Formula, Symmetry, Case, Theory, Result
Pd6Au5As, "Immm, No. 71", -, r²SCAN, density 14.55 g cm⁻³; energy relative to competing phases 3 meV/atom; cohesive energy Ec 3.91 eV atom⁻¹; electronic DOS g(EF) 0.28 per eV per atom
KBaVS4, Pnma, -, r2SCAN+rVV10, density 3.19 g cm⁻³; energy relative to competing phases -27 meV/atom; cohesive energy Ec 4.54 eV atom⁻¹
Cs2HfI6, Fm-3m, -, r2SCAN+rVV10, density 5.16 g cm⁻³; energy relative to competing phases -69 meV/atom; cohesive energy Ec 3.34 eV atom⁻¹
ZrIrIn, P-62m, -, r2SCAN+rVV10, density 11.80 g cm⁻³; energy relative to competing phases 3 meV/atom; cohesive energy Ec 6.14 eV atom⁻¹; electronic DOS g(EF) 0.27 per eV per atom
chalcopyrite BeSnAs2, "I-42d, No. 122", -, r²SCAN, density 5.18 g cm⁻³; energy relative to competing phases -73 meV/atom; cohesive energy Ec 3.45 eV atom⁻¹
Pd5Ga2, "Pnma, No. 62", no spin, r²SCAN, density 10.87 g cm⁻³; cohesive energy Ec 4.30 eV atom⁻¹; electronic DOS g(EF) 0.303 per eV per atom
Pd13Te3, "Fd-3m, No. 227", -, r²SCAN, density 11.22 g cm⁻³; energy relative to competing phases 9 meV/atom; cohesive energy Ec 3.97 eV atom⁻¹; electronic DOS g(EF) 0.54 per eV per atom
Cu8Ir(BC2N2)(BC4N4)7(CN)N, P1, -, r²SCAN, density 2.11 g cm⁻³; energy relative to competing phases 540 meV/atom; cohesive energy Ec 5.70 eV atom⁻¹
Sr7W4O19, "C2/m, No. 12", -, r²SCAN, density 6.91 g cm⁻³; energy relative to competing phases 4 meV/atom; cohesive energy Ec 6.23 eV atom⁻¹
CuHg2AlTe4, "Pmn2_1, No. 31", -, r²SCAN, density 6.67 g cm⁻³; energy relative to competing phases 9 meV/atom; cohesive energy Ec 2.49 eV atom⁻¹
Bi4Ir6O19, "I23, No. 197", -, r²SCAN, density 10.47 g cm⁻³; energy relative to competing phases 99 meV/atom; cohesive energy Ec 4.61 eV atom⁻¹; electronic DOS g(EF) 0.21 per eV per atom
Cr2TiO8, C2/m, -, r2SCAN+rVV10, density 3.24 g cm⁻³; energy relative to competing phases 1 meV/atom; cohesive energy Ec 5.34 eV atom⁻¹
HfZr5C4, C2/m, -, r²SCAN, density 7.30 g cm⁻³; energy relative to competing phases 63 meV/atom; cohesive energy Ec 7.36 eV atom⁻¹; electronic DOS g(EF) 0.41 per eV per atom
TiSnO4, "Pmn2_1, No. 31", -, r²SCAN, density 5.67 g cm⁻³; energy relative to competing phases 29 meV/atom; cohesive energy Ec 5.76 eV atom⁻¹
Pd3Ga, "Pm-3m, No. 221", -, r²SCAN, density 11.02 g cm⁻³; cohesive energy Ec 4.23 eV atom⁻¹; electronic DOS g(EF) 0.827 per eV per atom
cryolite-type Na3CuF6, -, -, r2SCAN+U+rVV10, density 3.49 g cm⁻³; energy relative to competing phases -61 meV/atom